DFT results

We ran HSE06 on orthorhombic Ag2PbSiS4 [I222] and found that its calculated band-gap energy is 1.4 eV. Experimentally, Ag2PbSiS4 (orthorhombic) has a band gap of 1.87 eV.
When monoclinic Sc4Nb2C3Bi3 [C2/c] is calculated with r2SCAN, the calculated band-gap energy is 0.0 eV.
When Tl3AgMn2Cl9 [P-3m1] is calculated with HSE06, the calculated band-gap energy is 0.0 eV.
We ran r2SCAN on monoclinic Zr5TiN6 [C2/m] and found that its calculated band-gap energy is 0.0 eV.